Calculated properties

[rev-vdW-DF2] clean α-MoO3(010) surface with an adsorbed Rh_6 cluster, most stable cluster geometry obtained, surface reaction not included (remark: the same calculation in r2SCAN+rVV10 missed its lab check; an atom lies within the surface): adatom detachment energy (one atom, final state an isolated adatom) = 0.48 eV